Relaxed structures from a DFT study of an adlayer of iPr-amd on Al-terminated Ni2Al3(10-11)

They can include metastable forms and reference structures, such as a clean host or a free molecule. Learned potentials proposed many of the starting structures, and made any amorphous part.

A slab (Al96C48H102N12Ni48), relaxed in rev-vdW-DF2 with the first 80 atoms held:
306
Lattice="14.4624 0 0 -5.5086 13.3723 0 0 0 30" pbc="T T F"
Al 3.022 0.398 6
Al 11.372 2.069 6
Al 5.26 3.741 6
Al -0.852 5.412 6
Al 7.498 7.084 6
Al 1.386 8.755 6
Al 9.737 10.427 6
Al 3.625 12.099 6
Al 5.679 1.039 6.107
Al 8.526 1.554 6.054
Al -0.432 2.711 6.107
Al 2.414 3.226 6.054
Al 7.918 4.382 6.107
Al 10.764 4.897 6.054
Al 1.806 6.054 6.107
Al 4.652 6.569 6.054
Al 10.156 7.725 6.107
Al -1.46 8.24 6.054
Al 4.044 9.397 6.107
Al 6.891 9.912 6.054
Al -2.068 11.068 6.107
Al 0.779 11.583 6.054
Al 6.283 12.74 6.107
Al -5.333 13.255 6.054
Ni 1.365 1.507 7.418
Ni 9.716 3.178 7.418
Ni 3.604 4.85 7.418
Ni -2.508 6.521 7.418
Ni 5.842 8.193 7.418
Ni -0.27 9.864 7.418
Ni 8.081 11.536 7.418
Ni 1.969 13.207 7.418
Ni 10.133 0.478 7.528
Ni 4.022 2.149 7.528
Ni 12.372 3.821 7.528
Ni 6.26 5.492 7.528
Ni 0.148 7.164 7.528
Ni 8.498 8.835 7.528
Ni 2.386 10.507 7.528
Ni -3.725 12.178 7.528
Al 5.819 0.945 8.839
Al -0.292 2.617 8.839
Al 8.058 4.288 8.839
Al 1.946 5.96 8.839
Al 10.296 7.631 8.839
Al 4.184 9.303 8.839
Al -1.928 10.974 8.839
Al 6.423 12.646 8.839
Al 2.973 0.43 8.892
Al 8.477 1.587 8.946
Al 11.324 2.102 8.892
Al 2.365 3.258 8.946
Al 5.212 3.773 8.892
Al 10.716 4.929 8.946
Al -0.9 5.445 8.892
Al 4.604 6.601 8.946
Al 7.45 7.116 8.892
Al -1.508 8.273 8.946
Al 1.338 8.788 8.892
Al 6.843 9.944 8.946
Al 9.689 10.459 8.892
Al 0.73 11.616 8.946
Al 3.577 12.131 8.892
Al -5.381 13.287 8.946
Ni 10.275 0.383 10.257
Ni 4.163 2.054 10.257
Ni 12.514 3.726 10.257
Ni 6.402 5.397 10.257
Ni 0.29 7.069 10.257
Ni 8.64 8.74 10.257
Ni 2.529 10.412 10.257
Ni -3.583 12.083 10.257
Ni 12.932 1.025 10.366
Ni 6.82 2.696 10.366
Ni 0.708 4.368 10.366
Ni 9.058 6.04 10.366
Ni 2.946 7.711 10.366
Ni -3.166 9.383 10.366
Ni 5.185 11.054 10.366
Ni -0.927 12.726 10.366
Al 8.608 1.543 11.601
Al 2.504 3.17 11.598
Al 10.818 4.843 11.649
Al -1.415 8.153 11.593
Al 6.965 9.858 11.631
Al -1.91 10.956 11.617
Al 0.86 11.554 11.601
Al 5.773 0.988 11.715
Al -0.268 2.568 11.664
Al 8.047 4.321 11.744
Al -0.946 5.451 11.732
Al 1.966 5.947 11.668
Al 4.779 6.491 11.708
Al 1.269 8.825 11.662
Al 4.208 9.316 11.683
Al 3.517 12.172 11.695
Al 2.917 0.431 11.818
Al 10.218 7.648 11.782
Al 6.389 12.683 11.814
Al -5.265 13.165 11.765
Al 11.324 2.132 11.857
Al 5.192 3.804 11.864
Al 7.438 7.114 11.879
Al 9.653 10.485 11.865
Ni 0.91 4.216 13.128
Ni 3.113 7.627 13.111
Ni -0.343 9.915 13.143
Ni 6.963 2.579 13.228
Ni -2.582 6.569 13.214
Ni -3.023 9.214 13.197
Ni 5.431 10.961 13.244
Ni -0.761 12.643 13.2
Ni 1.85 13.286 13.171
Ni 1.273 1.499 13.284
Ni 9.654 3.225 13.268
Ni 3.547 4.936 13.337
Ni 5.773 8.176 13.296
Ni 13.032 0.866 13.399
Ni 9.237 5.973 13.403
Ni 8.034 11.645 13.485
Al 8.869 1.288 14.245
Al 2.869 2.871 14.21
Al -2.148 11.079 14.237
Al -0.552 2.802 14.308
Al 1.673 6.148 14.324
Al -1.119 8.043 14.28
Al 1.433 8.816 14.268
Al 7.289 9.616 14.288
Al 1.037 11.411 14.291
Al 3.598 12.036 14.3
Al 11.106 4.674 14.355
Al -0.808 5.403 14.379
Al 4.061 9.434 14.373
Al 7.86 4.386 14.454
Al 5.586 1.13 14.552
Al 3.028 0.249 14.734
Al 4.615 6.601 14.738
Al 11.33 2.032 14.79
Al 5.279 3.877 14.83
Al 7.342 7.006 14.848
Al 10.338 7.675 14.788
Al 9.839 10.411 14.762
Al -5.152 13.252 14.795
Al 6.157 12.719 14.856
H 2.674 4.591 16.079
H 8.123 1.789 16.173
H -1.555 10.595 16.247
H 1.385 12.829 16.178
H -0.355 11.91 16.377
N 5.859 1.196 16.512
H 0.516 3.121 16.459
H -2.355 6.121 16.506
H 1.36 8.527 16.543
H 7.315 10.812 16.465
H 9.014 0.264 16.557
H 9.118 3.636 16.581
N 4.427 7.301 16.608
N 11.113 7.908 16.642
H -0.793 8.42 16.556
H 2.868 9.464 16.58
N 0.7 0.63 16.673
H 2.505 6.634 16.665
N 10.122 10.015 16.748
N -2.585 13.34 16.714
H 13.187 1.069 16.758
N 11.144 1.894 16.827
N 4.977 3.316 16.806
H -0.196 6.76 16.84
N 6.769 7.125 16.808
H 3.25 11.465 16.832
C 8.212 0.934 16.873
H 2.45 3.047 16.907
H -1.174 3.344 16.895
H 11.573 3.897 16.854
H 7.876 9.178 16.856
C -1.09 11.327 16.941
C 6.879 0.236 16.963
N 5.667 12.928 16.964
C 2.709 4.102 17.061
H 8.591 6.253 17.104
C 2.294 8.697 17.109
H 5.61 10.882 17.148
C -0.242 2.876 17.216
C -2.329 6.972 17.212
C -0.894 7.529 17.209
C 7.793 10.198 17.242
H 9.19 11.818 17.196
C 1.866 0.606 17.284
C -0.397 1.351 17.344
C 5.579 2.235 17.309
C 3.064 7.379 17.268
C 5.56 7.468 17.311
C -3.601 9.041 17.311
C 10.937 0.764 17.518
C 11.032 3.203 17.529
H 4.486 5.205 17.497
C 9.613 3.742 17.56
C 9.157 10.785 17.579
H -3.048 11.54 17.571
C -2.166 12.191 17.583
C 4.114 4.186 17.654
H 1.953 4.57 17.707
H 6.902 4.582 17.661
H -0.57 10.703 17.681
C 5.23 11.72 17.739
H 8.496 1.397 17.813
H 9.654 4.81 17.79
C 7.767 6.562 17.772
C 3.739 11.478 17.82
H 0.064 3.383 18.144
H 1.966 9.097 18.082
H 7.154 10.174 18.117
H -0.526 7.8 18.227
H 1.266 11.8 18.19
H 8.984 3.268 18.322
H 3.58 10.5 18.289
C 1.109 12.879 18.29
C 7.167 5.325 18.424
H 8.779 8.37 18.493
H 3.235 12.197 18.456
C 2.092 1.327 18.598
H 1.554 2.275 18.636
H 10.988 5.744 18.62
C -2.585 6.375 18.594
H 0.08 13.026 18.58
H 3.156 1.541 18.656
C 6.077 2.232 18.749
C 2.915 6.943 18.732
C 5.486 8.105 18.68
H 4.644 8.801 18.721
H -1.956 8.873 18.713
C -2.98 9.255 18.675
C 13.836 0.846 18.78
H 7.104 1.866 18.784
H -1.691 5.786 18.849
H 12.793 0.572 18.913
C 10.371 0.862 18.938
C 11.701 3.312 18.921
H 12.513 4.035 18.916
H 1.912 6.508 18.89
C 8.431 7.409 18.866
H 6.404 8.654 18.869
H -2.942 10.304 18.931
H 6.258 5.6 18.973
H 3.661 6.218 19.042
H 8.908 13.313 18.968
H 9.591 0.122 19.097
H 9.932 1.839 19.129
C 9.267 10.885 19.113
C -1.89 12.425 19.1
H 1.731 13.236 19.122
H 6.096 3.236 19.155
C 3.968 3.972 19.184
H 7.858 4.881 19.153
H 9.315 6.854 19.212
C 5.765 11.582 19.186
H 12.132 2.378 19.266
H 6.712 12.104 19.34
H 5.494 1.593 19.424
H -2.643 7.1 19.406
H 2.963 7.791 19.425
H 5.914 10.526 19.436
H -1.4 13.366 19.356
H 1.799 0.766 19.491
H -0.364 1.585 19.549
H 3.915 2.93 19.494
H 3.019 4.427 19.486
H 5.353 7.387 19.5
H -3.536 8.743 19.469
H -4.331 11.446 19.474
H 8.38 11.427 19.453
H -1.259 11.609 19.472
H 9.246 9.916 19.623
H 11.122 0.697 19.717
H 10.979 3.639 19.685
H 7.793 7.564 19.746
H -2.813 12.4 19.691
H 4.756 4.453 19.779
H -0.037 9.993 19.766
H 5.048 11.955 19.927
N 0.122 8.022 20.207
H 0.046 3.725 20.287
N 0.235 5.743 20.394
H 2.298 9.671 20.407
C 0.15 9.39 20.685
C 0.158 6.937 20.989
C 0.106 4.478 21.102
C 1.533 9.877 21.171
H 2.259 4.224 21.395
H 12.409 4.693 21.353
H -1.929 9.419 21.369
H 1.521 10.965 21.358
C -0.956 9.837 21.67
H -1.041 10.937 21.674
C 1.325 4.023 21.938
C -1.197 4.283 21.909
H 1.268 2.938 22.134
H 13.079 3.21 22.088
H 1.85 9.38 22.1
C 0.091 7.071 22.517
H -0.759 9.524 22.703
H -0.95 7.213 22.846
H 1.392 4.526 22.913
H -1.163 4.779 22.889
H 0.665 7.936 22.869
H 0.484 6.19 23.029

A slab (Al96C48H102N12Ni48), relaxed in rev-vdW-DF2 with the first 80 atoms held:
306
Lattice="14.4624 0 0 -5.5086 13.3723 0 0 0 30" pbc="T T F"
Al 3.022 0.398 6
Al 11.372 2.069 6
Al 5.26 3.741 6
Al -0.852 5.412 6
Al 7.498 7.084 6
Al 1.386 8.755 6
Al 9.737 10.427 6
Al 3.625 12.099 6
Al 5.679 1.039 6.107
Al 8.526 1.554 6.054
Al -0.432 2.711 6.107
Al 2.414 3.226 6.054
Al 7.918 4.382 6.107
Al 10.764 4.897 6.054
Al 1.806 6.054 6.107
Al 4.652 6.569 6.054
Al 10.156 7.725 6.107
Al -1.46 8.24 6.054
Al 4.044 9.397 6.107
Al 6.891 9.912 6.054
Al -2.068 11.068 6.107
Al 0.779 11.583 6.054
Al 6.283 12.74 6.107
Al -5.333 13.255 6.054
Ni 1.365 1.507 7.418
Ni 9.716 3.178 7.418
Ni 3.604 4.85 7.418
Ni -2.508 6.521 7.418
Ni 5.842 8.193 7.418
Ni -0.27 9.864 7.418
Ni 8.081 11.536 7.418
Ni 1.969 13.207 7.418
Ni 10.133 0.478 7.528
Ni 4.022 2.149 7.528
Ni 12.372 3.821 7.528
Ni 6.26 5.492 7.528
Ni 0.148 7.164 7.528
Ni 8.498 8.835 7.528
Ni 2.386 10.507 7.528
Ni -3.725 12.178 7.528
Al 5.819 0.945 8.839
Al -0.292 2.617 8.839
Al 8.058 4.288 8.839
Al 1.946 5.96 8.839
Al 10.296 7.631 8.839
Al 4.184 9.303 8.839
Al -1.928 10.974 8.839
Al 6.423 12.646 8.839
Al 2.973 0.43 8.892
Al 8.477 1.587 8.946
Al 11.324 2.102 8.892
Al 2.365 3.258 8.946
Al 5.212 3.773 8.892
Al 10.716 4.929 8.946
Al -0.9 5.445 8.892
Al 4.604 6.601 8.946
Al 7.45 7.116 8.892
Al -1.508 8.273 8.946
Al 1.338 8.788 8.892
Al 6.843 9.944 8.946
Al 9.689 10.459 8.892
Al 0.73 11.616 8.946
Al 3.577 12.131 8.892
Al -5.381 13.287 8.946
Ni 10.275 0.383 10.257
Ni 4.163 2.054 10.257
Ni 12.514 3.726 10.257
Ni 6.402 5.397 10.257
Ni 0.29 7.069 10.257
Ni 8.64 8.74 10.257
Ni 2.529 10.412 10.257
Ni -3.583 12.083 10.257
Ni 12.932 1.025 10.366
Ni 6.82 2.696 10.366
Ni 0.708 4.368 10.366
Ni 9.058 6.04 10.366
Ni 2.946 7.711 10.366
Ni -3.166 9.383 10.366
Ni 5.185 11.054 10.366
Ni -0.927 12.726 10.366
Al -0.2 2.553 11.622
Al 10.842 4.815 11.568
Al -1.377 8.18 11.628
Al 6.97 9.891 11.61
Al 8.631 1.498 11.689
Al 2.506 3.169 11.652
Al 7.983 4.344 11.703
Al -0.958 5.448 11.724
Al 1.885 5.981 11.743
Al 7.364 7.176 11.653
Al 10.26 7.655 11.694
Al 4.165 9.302 11.667
Al -1.888 10.965 11.658
Al 0.851 11.579 11.652
Al 6.405 12.668 11.739
Al -5.187 13.131 11.709
Al 5.769 0.992 11.785
Al 5.155 3.794 11.767
Al 4.723 6.464 11.756
Al 1.304 8.831 11.825
Al 9.654 10.458 11.837
Al 3.533 12.17 11.828
Al 2.954 0.445 11.873
Al 11.376 2.093 11.998
Ni 13.204 0.837 13.083
Ni 9.596 3.271 13.064
Ni 9.322 5.925 13.116
Ni 5.709 8.21 13.134
Ni 6.971 2.632 13.209
Ni 0.882 4.229 13.203
Ni 3.508 4.917 13.202
Ni -2.608 6.568 13.154
Ni 3.02 7.602 13.194
Ni -3.047 9.234 13.175
Ni 5.347 10.986 13.155
Ni -0.342 9.934 13.252
Ni 8.022 11.561 13.343
Ni 1.875 13.362 13.311
Ni 1.299 1.528 13.354
Ni -0.757 12.695 13.354
Al -0.827 2.829 14.157
Al 11.191 4.47 14.217
Al 7.442 6.951 14.224
Al 2.876 2.983 14.334
Al -1.213 8.063 14.332
Al 3.98 9.435 14.332
Al 7.116 9.612 14.266
Al -2.252 11.099 14.279
Al 1.142 11.374 14.319
Al -0.829 5.465 14.353
Al 8.863 1.571 14.532
Al 5.394 4.162 14.461
Al 8.077 4.385 14.45
Al 10.155 7.684 14.527
Al 6.325 12.838 14.518
Al 1.868 5.991 14.589
Al 3.66 12.113 14.578
Al 1.385 8.694 14.733
Al 9.666 10.415 14.728
Al 2.984 0.328 14.807
Al 5.602 1.412 14.755
Al -5.25 13.222 14.76
H 6.027 6.278 15.822
H 12.445 1.945 15.957
H 0.941 4.143 16.239
H -2.474 6.636 16.239
H -0.509 12.064 16.161
Al 10.269 0.353 16.425
N 5.659 4.367 16.389
H -1.499 10.587 16.367
H 1.724 13.257 16.392
H -0.466 2.745 16.464
N 1.533 6.062 16.524
N 10.363 7.848 16.466
H 6.415 9.119 16.469
H 7.771 11.324 16.5
N 9.082 9.76 16.602
H 3.868 6.482 16.686
N 1.554 8.377 16.743
N -2.916 13.085 16.728
N 0.364 0.37 16.765
N 5.798 2.085 16.826
C 13.127 2.16 16.805
C 5.888 5.769 16.804
H 10.16 5.174 16.862
H 3.851 9.661 16.856
H 1.484 10.408 16.893
C -1.054 11.456 16.895
H 8.014 5.464 17.035
H 3.401 4.316 17.083
C 1.272 4.731 17.119
C 11.36 6.955 17.093
H 12.849 0.088 17.16
C 9.615 8.688 17.2
C 7.961 10.511 17.226
H 4.969 0.319 17.31
C 5.711 3.342 17.264
C 1.62 7.161 17.293
C 6.64 9.75 17.348
C 1.539 0.287 17.371
C 13.601 0.856 17.442
C 4.713 6.539 17.38
H 7.449 7.087 17.449
C 7.07 0.075 17.462
H 8.264 2.841 17.45
H 12.573 2.796 17.501
H 2.398 2.922 17.47
H 10.612 2.885 17.506
C 7.204 6.018 17.532
H 4.999 7.597 17.46
H -1.674 8.524 17.479
H 5.838 10.493 17.465
C 2.511 4.002 17.637
H -0.824 4.993 17.58
C 10.796 5.646 17.631
C 1.812 9.591 17.563
H -0.344 11.035 17.605
C -2.11 12.231 17.646
C 5.808 0.89 17.71
H 11.626 4.958 17.84
C 3.299 9.838 17.792
H -3.506 10.581 17.764
H 7.951 0.597 17.852
C -2.131 7.682 18.023
H 1.497 12.472 17.966
C 0.098 4.689 18.096
H 3.488 10.885 18.075
N 10.235 1.003 18.237
H 6.616 9.088 18.227
H -1.321 6.999 18.315
C 10.163 2.473 18.426
C 8.737 3.008 18.431
H 4.384 6.202 18.372
C -2.906 11.195 18.443
H -1.611 12.852 18.402
H -0.037 3.661 18.452
H 9.092 11.848 18.506
H 8.729 4.085 18.638
H 7.203 5.748 18.599
H 10.202 5.736 18.551
H 3.73 9.19 18.57
C 8.209 11.213 18.555
C 1.83 0.87 18.749
C 5.564 3.691 18.736
H 2.688 4.154 18.715
C 9.394 8.425 18.677
H 7.322 11.835 18.741
H 2.895 1.119 18.787
C 1.859 7.007 18.784
H 0.003 9.318 18.792
H 1.271 1.791 18.914
H 5.471 4.766 18.871
H -2.59 8.071 18.941
H 8.334 8.518 18.934
C 1.011 9.747 18.873
C 13.507 0.961 18.976
H 0.226 5.316 18.984
H 2.198 6 19.025
H 9.712 7.422 18.964
H -2.191 10.545 18.974
H 4.647 3.245 19.132
H 2.641 7.699 19.107
H 0.906 10.819 19.104
C 5.614 0.919 19.241
H 12.443 0.851 19.207
H 8.127 2.512 19.193
H -3.562 11.634 19.203
N 5.089 12.344 19.25
C 10.105 0.17 19.335
H 11.946 3.45 19.306
H 9.945 9.155 19.289
H -0.629 1.931 19.372
H 6.397 3.35 19.355
H 0.957 7.222 19.372
H 8.31 10.526 19.404
H 14.031 0.171 19.515
H 1.615 0.195 19.587
H 4.683 1.377 19.592
C 10.991 3.012 19.627
H 0.083 13.238 19.566
H 6.126 7.361 19.713
H 1.509 9.3 19.74
H 6.449 1.387 19.776
H 5.373 10.43 19.862
H 10.434 3.802 20.152
H 2.882 11.124 20.311
C 5.062 11.372 20.347
H 11.238 2.238 20.362
H 11.622 5.952 20.417
H 8.345 0.177 20.558
C 9.337 0.654 20.558
H 9.172 1.73 20.601
H 4.758 8.027 20.636
C 5.82 7.739 20.695
H 6.392 8.654 20.909
C 3.711 11.063 21.026
H 7.118 11.811 20.964
C 11.746 6.336 21.438
H -2.923 7.417 21.423
H 3.732 10.037 21.43
C 6.129 11.67 21.417
H 9.839 0.364 21.488
H 5.3 5.853 21.538
N 7.315 6.013 21.708
H -1.662 6.205 21.728
C 6.012 6.667 21.771
H 3.49 11.736 21.865
N 9.44 5.534 21.977
C 8.522 6.513 22.021
H 8.089 8.628 21.976
H 5.89 12.575 21.995
Al 7.962 4.171 22.107
H 6.188 10.832 22.133
H 9.809 8.236 22.21
H 11.154 4.524 22.381
C 10.835 5.582 22.413
C 8.786 7.932 22.456
C 5.636 7.189 23.165
H 4.578 7.492 23.181
H 8.657 8.022 23.546
H 6.234 8.067 23.45
C 11.033 6.046 23.863
H 5.781 6.408 23.925
H 10.862 7.124 23.984
H -2.398 5.837 24.185
H 10.351 5.508 24.538
